Calculated properties

compound, space group, theory, result
AuInAs2, P2/m, r2SCAN meta-GGA, As quadrupolar coupling magnitude 51.2 MHz; highest As NQR frequency 25.7 MHz
Fe6CoGe, R-3m, r2SCAN meta-GGA, Ge quadrupolar coupling magnitude 4.29 MHz; highest Ge NQR frequency 0.715 MHz